## Au4In3Sb (Pmm2, no. 25)
SCAN+rVV10 results
density of states within about 0.4 eV of the Fermi level: 0.323 states/eV per atom

## gamma-MoC (P-6m2, no. 187), Co substituting for Mo, 1 out of 18
HSE06 hybrid DFT results
density of states within about 0.4 eV of the Fermi level: 0.178 states/eV per atom

## YRhInGa4 (P4/mmm)
r²SCAN+SOC results
density of states within about 0.4 eV of the Fermi level: 0.277 states/eV per atom

## Pt3Cu4Sn (P-1, no. 2)
r2SCAN meta-GGA results
density of states within about 0.4 eV of the Fermi level: 0.322 states/eV per atom

## Hf5Nb4C6 (P1, no. 1)
SCAN+rVV10 results
density of states within about 0.4 eV of the Fermi level: 0.347 states/eV per atom

## Hf5NbRu6 (Immm, no. 71)
r²SCAN+SOC results
density of states within about 0.4 eV of the Fermi level: 0.452 states/eV per atom

## TiNbGe (I4/mmm, no. 139), W substituting for Nb, 1 out of 10
DFT (PBEsol) results
density of states within about 0.4 eV of the Fermi level: 0.563 states/eV per atom

## Sc3Hf2ZrN6 (C2/m, no. 12)
SG4 results
density of states within about 0.4 eV of the Fermi level: 0.235 states/eV per atom

## Zr6IrSn2 (P-62m, no. 189), Bi substituting for Sn, 1 out of 6
HSE06 hybrid DFT results
density of states within about 0.4 eV of the Fermi level: 0.705 states/eV per atom

## Cu3SbS4 (Pmn21), Be substituting for Cu (site 2 of 2), 1 in 12
DFT (PBEsol) results
density of states within about 0.4 eV of the Fermi level: 0.399 states/eV per atom

## Ti9FeAu17 (I4mm, no. 107)
DFT-LDA results
density of states within about 0.4 eV of the Fermi level: 0.579 states/eV per atom

## Sr3YPt8 (Cm, no. 8), neutral Sr monovacancy (next to 12 Pt and 4 Sr), 36-atom supercell
DFT (PBEsol) results
density of states within about 0.4 eV of the Fermi level: 0.596 states/eV per atom

## Ti4CN3 (P2/c, no. 13)
HSE06 hybrid DFT results
density of states within about 0.4 eV of the Fermi level: 0.266 states/eV per atom

## V10Co (C2/m, no. 12)
r2SCAN meta-GGA results
density of states within about 0.4 eV of the Fermi level: 1.209 states/eV per atom

## MgIn2Ga9 (P4/mmm), Pb substituting for In, 1 in 8
HSE06 hybrid DFT results
density of states within about 0.4 eV of the Fermi level: 0.337 states/eV per atom

## Fe3Co8Ga5 (R-3m, no. 166), neutral Fe monovacancy (site 1 of 2), 48-atom supercell
r²SCAN+rVV10 results
density of states within about 0.4 eV of the Fermi level: 0.624 states/eV per atom
spin polarisation near the Fermi level: -31.58 %
net spin moment of the cell: 46.71 μB
largest spin moment on one atom: 2.986 μB